When gaseous SnMe3(SiCl3) (name: trimethyl(trichlorosilyl)tin) is calculated with binary-encounter-Bethe (BEB) theory on Hartree-Fock orbitals with an ωB97M-V threshold (remark: not checked against measurements), the total electron-impact ionization cross section Q_ion(10 eV) is 0.113 Å², the total electron-impact ionization cross section Q_ion(12 eV) is 0.715 Å², the total electron-impact ionization cross section Q_ion(15 eV) is 2.85 Å², the total electron-impact ionization cross section Q_ion(20 eV) is 8.76 Å², the total electron-impact ionization cross section Q_ion(30 eV) is 16.8 Å² and the total electron-impact ionization cross section Q_ion(50 eV) is 23.1 Å².